r²SCAN+rVV10 gives SbCl3 adsorbed on bare Cu(111) (coverage 1.14 per nm², intact) (remark: at best metastable, as a reacted form is lower in r2SCAN+rVV10) a shortest Cl_ads–Cu_surf bond distance of 2.53 Å, a shortest Sb_ads–Cu_surf bond distance of 2.54 Å and a largest Sb-Cl bond length change, adsorbed minus free molecule of 0.110 Å.